rev-vdW-DF2 gives PbBiO2F (space group P3m1, #156) a crystal density of 9.05 g/cm^3 and a decomposition energy (negative if stable) of 9 meV/atom.